DFT results

## unsupported 7-cation-layer slab model of the (0001) surface of α-Al<sub>2</sub>O<sub>3</sub> (corundum, R-3c), 4.8 × 4.8 × 13.0 Å indexing cell, p(2×2), bare, 2 Ca_Al with 1 V_O per 78 Å² cell, dopants away from both surfaces in the middle layers
LDA on r2SCAN+rVV10 geometries results
remark: not checked against measurements; includes a lasting rearrangement of the host
solution energy (taking up rock-salt CaO and giving off corundum): 2.123 eV per Ca
magnitude of the doping-induced change in the vacuum-level step: 0.39 eV

## slab model of the orthorhombic Pca21 HfO<sub>2</sub> (100) surface (free-standing, 6 cation layers), c-polar, 1×2 surface cell (51 Å²), clean faces, 1 Ca_Hf + 1 V_O, in the middle of the film
one-shot HSE06 on r2SCAN+rVV10 orbitals and geometries results
remark: not checked against measurements; the doped film is only metastable; includes a rearrangement of a face
Ca incorporation energy per Ca (rock-salt CaO in, monoclinic HfO<sub>2</sub> out): 1.143 eV per Ca

## slab model of the orthorhombic Pca21 ZrO<sub>2</sub> (100) surface (free-standing, 6 cation layers), c-polar, 1×2 surface cell (51 Å²), clean faces, 1 Ca_Zr + 1 V_O, in the middle of the film
r2SCAN+rVV10 results
remark: not checked against measurements; the doped film is only metastable; includes a rearrangement of a face
Ca incorporation energy per Ca (rock-salt CaO in, monoclinic ZrO<sub>2</sub> out): 1.163 eV per Ca
magnitude of the doping-induced change in the vacuum-level step: 0.39 eV